DFT results

Within r²SCAN, ordered NiTe0.5Se0.5 (#38) is found to have a mean Bader atomic volume of nickel of 12.6 Å^3, a mean Bader atomic volume of tellurium of 24.8 Å^3 and a mean Bader atomic volume of selenium of 21.8 Å^3.